Simulation summary

AgHg3As2Cl3 (C2/c)
functional: r2SCAN+rVV10
energy above hull (E_hull): 0.0 meV/atom
cohesive energy per atom: 2.23 eV atom⁻¹
D_calc: 6.95 g cm⁻³
formation energy with SOC: -0.513 eV atom⁻¹